Calculated properties

We ran MS-B86bl on RuCuTi2 in Fm-3m and found that its calculated band gap is 0.0 eV. We ran DFT-HSE06 on niobium nitride (Nb₄N₅) in I4/m ((001) plane strained biaxially by -0.8%) and found that its calculated band gap is 0.0 eV.